tetragonal Zr₄CuP [P4/mcc, tetragonal], substitutional S on the P site (S_P), substitution level 1/4 / r²SCAN+SOC / density of states within about 0.4 eV of the Fermi level 0.811 states/eV per atom